Calculated properties

HISS run on O-vacancy defect near the interface between SiO2 and GaN(1-100), within a-SiO2, 1.4 Å beyond interface 2, first shell of 2 Si (remark: one site in one model; the same calculation in HSE06 missed its lab check) finished: effective correlation energy U_eff at charge state +1 = -0.62 eV
HSE06 (relaxed in HSE06) run on nitrogen incorporated in place of oxygen in the amorphous Ga2O3 network, O site, originally CN = 4 with r(O–Ga) = 1.86, 1.94, 2.05, 2.08 Å (remark: a learned potential made the glass; not checked against measurements, and a related check on crystals missed; one site in one model) finished: effective correlation energy U_eff = -0.54 eV
HISS run on intact O2 molecule in the interstitial space of amorphous In–Ga–Zn oxide (In/Ga/Zn = 1/1/2), site beside a cavity, triplet O2 when q = 0, no metal–O bond at either end (remark: a learned potential made the glass; not checked against measurements, and a related check on crystals missed; one site in one model) finished: effective correlation energy U_eff = -0.12 eV
TASK run on an O vacancy near the interface of amorphous ZrO2 on amorphous Al2O3, 1.7 Å into the amorphous ZrO2 from interface 2, at a site bonded to 1 Al + 2 Zr (remark: one site in one model; a nearby site is lower; a lower state of another sort isn't counted; includes a wider rearrangement of the stack; the carrier is trapped on other atoms nearby; not converged with the cell's size; a lower structure may be missing; the same calculation in HSE06 missed its lab check) finished: effective correlation energy U_eff at charge state +1 = 0.89 eV